bilayer In2S3 in the α-In2Se3 structure with oppositely polarized layers (octahedral sides inward, AbBcA BaCcB stacking), compressive normal stress of 1 GPa across the layers, letters run bottom to top, capital letters denote anions
functional: rev-vdW-DF2 with spin-orbit coupling
remark: not checked against measurements; a layer's own planes slip at some shifts, so it may keep its form only by symmetry
atom-averaged electrostatic potential of the upper layer minus that of the lower layer: 15.4 mV

V_O plus 2 N replacing 2 neighboring O, near the a-Al2O3/a-SiO2 heterointerface, d_int = 1.2 Å (in a-Al2O3, from interface #1)
functional: HSE06
remark: one site in one model
net spin moment, q = -2: 0.00 Bohr magnetons

O-site Cl in amorphous In-Ga mixed oxide ([In]:[Ga] = 3:1), site mean
functional: DD-PBE0
remark: a learned potential made the glass; not checked against measurements
reaction energy for filling the oxygen vacancy with ½Cl2 (charge state +2 → +1, Fermi level at the CBM, negative if favorable): -1.39 eV

amorphous Ta2O5 between TiN(001) electrodes with 5.2 more O per nm², Ti atom (bonded to 4 O at 1.82 to 2.06 Å and 1 N at 1.95 Å; bonded to the added O; 1.9 Å into the amorphous Ta2O5 from the electrode's outer plane) at interstitial O (1.8 Å into the amorphous Ta2O5 from the electrode's outer plane) in a stack
functional: r2SCAN ΔSCF
remark: atoms' shifts narrowly missed their lab check; one small model of the interface; includes a wider rearrangement of the stack; atoms move off their sites; a final state screened by an electron from the metal, up to 1 eV under the poorly screened one
EB(Ti 2p, with defect) − EB(Ti 2p, same atom without defect): 0.45 eV

monoclinic HfO2(-111), bare before 0.8 nm⁻² of HCl was added, recoil ejection of HfCl from the surface, outward-normal kick to the whole HfCl group incl. shared ligands, 6 Hf-O and 2 Cl-Hf bonds to the surface, Hf 1.82 Å below the highest atom, 1.31 nm² cell, 0 K, one trajectory, 22.91 eV recoil, departing fragment = kicked atoms plus ligands that stayed on them, minus any that broke away
functional: r2SCAN molecular dynamics
restoring force on the departing fragment at 112.3 fs: 1.23 eV/Å
restoring force on the departing fragment at 136.3 fs: 0.56 eV/Å
restoring force on the departing fragment at 161.8 fs: 2.08 eV/Å
restoring force on the departing fragment at 193.3 fs: 3.48 eV/Å
restoring force on the departing fragment at 232.3 fs: -0.92 eV/Å
restoring force on the departing fragment at 269.8 fs: 2.25 eV/Å

SiO2/Si(001) (model 4), Si dangling bond (backed by three Si, a centre of the Pb family) near the interface, 1.3 Å into the Si from interface 1, total charge 0, reaction: Si• + H2 → Si-H + H
functional: HISS
remark: one path at one site in one model; the same calculation in HSE06 missed its lab check
reaction energy at infinite separation of reactants and products: 1.04 eV

anatase TiO2 (I41/amd), Co on Ti's site, net spin 3 μB at charge 0 and 4 μB at charge -1, in a metastable form at charge 0
functional: DD-r2SCAN + one-dimensional multiphonon theory with HSE06 coupling
remark: the same atoms are lower as another defect; a lower electronic state was found; the host also self-traps holes; from an extrapolated curve; such values missed their lab check badly, and real capture can be far faster
hole trapping cross-section at room temperature, direct multiphonon mechanism, trap charge -1 before capture: 1.1e-14 cm²

the gas-phase ligand exchange AlF3 + In(CH3)3 → Al(CH3)F2 + In(CH3)2F
functional: PW6B95-D3(BJ)//ωB97X-D3(BJ)
remark: not checked against measurements
ΔHr(T = 298 K): 38.8 kJ/mol

CH3OH* dissociation into CH3O* + H* on the Mo(321) surface at an acac coverage of 1.8 nm⁻², 1.67 nm² cell, acac: acetylacetonate
functional: harmonic transition-state theory on r2SCAN+rVV10//rev-vdW-DF2
remark: the same calculation in rev-vdW-DF2 missed its lab check on clean surfaces' barriers; the layer has a lower arrangement that the search missed
log10(kf/s⁻¹) at 200 °C: 11.2
log10(kf/s⁻¹) at 300 °C: 11.5
log10(kf/s⁻¹) at 400 °C: 11.8
log10 of the site-normalized backward rate constant in s⁻¹ at unit coverages, 300 °C: -7.2

monolayer of MoS2, then modified (S replaced by 2 O: 5.7 per nm²), recoil ejection of SO2 from the surface, kick along the outward normal to the group SO2 as a whole, which has 2 S-O bonds to the surface and whose S lies 0.71 Å below the highest atom, 1.40 nm² cell at 0 K
functional: r2SCAN molecular dynamics
remark: not checked against measurements
estimated asymptotic outward kinetic energy of SO3 for an initial recoil energy of 5.921 eV: 2.83 eV

GaSb (F-43m) with Sc on 3.12% of the Ga sites (5.5×10²⁰ cm⁻³), periodic array of neutral dopants, at the undoped r2SCAN+rVV10 lattice, no spin-orbit coupling
functional: r²SCAN
remark: not checked against measurements
Ec(L) − E_CBM in the undoped host: 0.194 eV
doping-induced shift of the L valley relative to the conduction band edge: -0.025 eV
Ec(0.81 ΓX) − E_CBM in the undoped host: 0.557 eV
change with doping in the height above the conduction band edge of the valley lying 0.81 of the way from Γ to X: -0.113 eV

alpha-Al2O3, C_O–C_O center, charge -1, spin 1/2, about C1 symmetry, nucleus: O with 4 Al at 1.87 to 1.93 Å, 2.81 Å from the atom with the most spin
functional: DD-PBE0 on HSE06 geometries
Fermi contact hyperfine coupling a_iso of ¹⁷O: -11.4 MHz
uniaxial hyperfine constant b of the oxygen-17 nucleus (A∥ = a + 2b): -2.51 MHz
¹⁷O quadrupole coupling constant: 2.22 MHz
∫(ρ↑ − ρ↓) dV over the atom's Voronoi cell: 0.016 electrons

freestanding (100)-oriented Hf0.5Zr0.5O2 thin film 6 cation layers thick, cut from the ferroelectric orthorhombic Pca2_1 phase, polarization parallel to c, Hf–Zr alternating plane stacking, 1 by 2 cell, uncovered surfaces, 2 Sc for Hf with 1 O vacancy per 51 Å² of cell area, dopants mid-slab
functional: one-shot HSE06 on r2SCAN+rVV10 orbitals and geometries
remark: not checked against measurements; the doped film is only metastable; includes a rearrangement of a face
solution energy of Sc taking up bixbyite Sc2O3 and giving off monoclinic HfO2: 0.574 eV per Sc

bare Si(100), with buckled dimers (p(2×2)), gain peak (mostly the wag of CH2 bonded to C and N) in the infrared difference spectrum (after less before, reacting groups only, field normal to the surface, 20 cm-1 line width) of the step Hf(NEtMe)4 → Hf(NEtMe)3* + NEtMe*, 1.2 nm² cell
functional: r2SCAN+rVV10
remark: the product may have lower forms
harmonic frequency: 1385 cm^-1

hydroxylated α-cristobalite SiO2(101) (single silanols, 4.9 OH/nm²), band of the O-H stretch of weakly hydrogen-bonded OH bonded to Si (2 modes per cell) at the reacting site after the step O-SiMe3* + HfCl4 → O-HfCl3* + SiMe3Cl (earlier: SiMe3(NMe2) binds at O-H and loses NMe2 as HNMe2), 1.6 nm² surface cell
functional: r2SCAN+rVV10
remark: the product may have lower forms
mean bond distance of the stretching bonds: 0.963 angstrom
Cartesian IFC between the bonded atoms in the bond direction: 49.1 eV/Å²
hydrogen-bond length from H to Cl or O: 2.53 angstrom

the reaction HN(CH3)2* → N(CH3)2* + H* on Al/Cu-terminated η2-CuAl(001) (axes b < c < a)
functional: rev-vdW-DF2
remark: not checked against measurements
reaction energy E_rxn, non-interacting separate adsorbates: 0.03 eV

individual Al adatom on Cu(110) at +1.5% (tensile) in-plane biaxial strain
functional: r2SCAN+rVV10
nearest-neighbor Cu distance at the saddle point of the minimum-barrier hop: 2.31 angstrom
saddle-point height over the outermost atom of the clean surface, lowest-energy hopping path: 1.10 angstrom
atoms-in-molecules (AIM) charge at the saddle point of the minimum-barrier hop: 1.11 e
abs(μ_spin) on the adatom (Hirshfeld, easiest-hop saddle): 0.00 Bohr magnetons

O vacancy near the interface of monoclinic HfO2 with its (001) face on amorphous SiO2, 6.0 Å into the amorphous SiO2 from interface 1, total charge 0, reaction: Si-Si + NH3 → Si-NH2 + H-Si
functional: HSE06
remark: one path at one site in one model; not checked against measurements
Ea,fwd: 1.97 eV
back-reaction barrier, Eb,rev: 2.18 eV
energy change of the reaction (products minus reactants): -0.21 eV

clean GaAs(110) with adsorbed RuO4, 0.74 intact molecules per nm²
functional: r2SCAN+rVV10 in VASP
remark: this method missed its lab check; partly dissociated, with a bond stretched by over 18%; a bond of the surface opens
adsorption energy, defined as E(adsorbate/surface) − E(surface) − E(free adsorbate): -2.59 eV

a-InGaZnO (In:Ga:Zn = 2:1:3), H atom (neighbours Zn at 1.72 Å (which has 4 O), Zn at 1.81 Å (4 O); nearest O at 2.57 and 2.65 Å; H at 1.59 Å) at two interstitial H from a split H2 (charge 0; as one H on metal and a hydroxyl; the metals nearest to either H are Zn at 1.7 Å, Zn at 1.8 Å, Zn at 2.2 Å, In at 2.6 Å and In at 2.8 Å)
functional: r²SCAN
remark: such values missed their lab check, which had only other elements; a learned potential made the glass
C_Q(²H): 0.047 MHz
η (EFG): 0.34

calcium- and niobium-codoped wurtzite GaN, with 8.33% and 4.17% of cation sites occupied, respectively, stress-free, Ga42Ca4Nb2N48 SQS supercell, one configuration
functional: r2SCAN+rVV10
ECN of Ga: 3.9
mean bond length of gallium atoms: 1.951 angstrom
ECN of Ca: 4.0
mean bond length of calcium atoms: 2.251 angstrom
ECN of Nb: 3.8
mean bond length of niobium atoms: 1.943 angstrom

As-vacancy–2H complex near the Al2O3/In0.5Ga0.5As(001) interface, In0.5Ga0.5As cation-terminated, 2.0 Å into In0.5Ga0.5As from interface 1 (cation-terminated top (001) face of In0.5Ga0.5As, in contact with Al2O3)
functional: HISS
remark: one site in one model; includes a wider rearrangement of the stack; the passivant doesn't stay bonded at the defect; its depth differs with its charge; not checked against measurements
binding energy vs. 2 free H atoms (bound if > 0), Fermi energy at the valence-band maximum of In0.5Ga0.5As: 4.98 eV

CH3OH on CH3-precovered Ru(0001) (5.9 CH3/nm²), supercell area of 1.02 nm²
functional: rev-vdW-DF2
shortest adsorbate-to-substrate O–Ru bond distance: 2.29 angstrom
d_C–H of the adsorbed species: 1.10 angstrom
d_C–O of the adsorbed species: 1.44 angstrom
d_O–H of the adsorbed species: 0.98 angstrom

diffusion of the pair of substitutional S and a vacancy on Si sites along the (112)[1-10] symmetric tilt grain boundary in C11b MoSi2
functional: PBEsol
remark: not checked against measurements
ΔE_seg (reference: same defect in bulk MoSi2, negative = segregation favored): -2.35 eV